Compound; Space group; Case; Method; Nearest-neighbour P–Zn distance, charge state 0 [Å]; off-center displacement of P (charge state 0) [Å]
Zn4SeS3; P-43m; P on Se's site, an ordered alloy; r²SCAN; 2.31; 0.03